First-principles data

| Crystal | Symmetry | Case | Method | Remark | Magnetic moment [μB/atom] |
|---|---|---|---|---|---|
| Li12Mn4SO11 | Amm2 | (010)-plane biaxial strain: +1% | PBEsol | not the ground state; doubtful: the k-mesh, or the interpolation on it, may be too coarse | 0.6 |